{"formula": "Al8P4As3Sb", "sg": "P3m1", "xc": "TASK", "orientationally averaged effective hole mass (harmonic average) [m_e]": 0.302}
{"formula": "SnBi2HfO6", "sg": "R3", "xc": "r2SCAN", "orientationally averaged effective hole mass (harmonic average) [m_e]": 0.785, "C11 [GPa]": 157.0, "C12 [GPa]": 141.9, "C13 [GPa]": 37.70, "C33 [GPa]": 75.93}
{"formula": "B₆As₅Sb", "sg": "Pm", "xc": "PBEsol+D3(BJ)", "orientationally averaged effective hole mass (harmonic average) [m_e]": 0.243}
{"formula": "zinc-blende MgSe", "sg": "F-43m", "case": "+2.25% shear strain between [001] and [110]", "xc": "PBEsol+D3", "orientationally averaged effective hole mass (harmonic average) [m_e]": 0.536, "strain energy per atom [meV per atom]": 0.937, "tangential stress [GPa]": 0.502}
{"formula": "Al₃In₄P₅As₂", "sg": "R3m", "xc": "BLYP+D3", "orientationally averaged effective hole mass (harmonic average) [m_e]": 0.263}
{"formula": "Cs2Tl3I2Br3", "sg": "C2/m", "xc": "MVS", "orientationally averaged effective hole mass (harmonic average) [m_e]": 1.048}
{"formula": "tetragonal perovskite strontium zirconium trioxide", "xc": "PBEsol", "remark": "doubtful", "orientationally averaged effective hole mass (harmonic average) [m_e]": 2.710}
{"formula": "Hg₂PbS₃", "sg": "P3m1", "case": "on the lattice of PbCd2S3", "xc": "PBEsol", "remark": "doubtful", "orientationally averaged effective hole mass (harmonic average) [m_e]": 0.662}